Calculated properties

Task: estimate the PBE result for α-cristobalite SiO<sub>2</sub> [No. 92].
Answer: ΔE relative to P6522 -8.66 meV per atom